Calculated properties

O6 Pb2 Sc1 Ta1 (space group No. 14), external pressure of 6 GPa by BEEF-vdW (remark: doubtful: it includes the strain energy of another functional's geometry) => ΔH relative to Fm-3m -17.38 meV atom⁻¹